Calculated properties

NaNbO3 (Pnma)
functional: LDA
theoretical E_gap: 2.17 eV
expt.: NaNbO3 (Pbcm): band gap 3.4 eV (approximate typical value)

V2SnGeH2 (Pmm2)
functional: PW91
theoretical E_gap: 0.00 eV

K2PdCl6 (Fm-3m)
functional: HSE06@PBE
theoretical E_gap: 2.40 eV

Al2ZrO5 (Cmcm)
functional: PBEsol
theoretical E_gap: 4.77 eV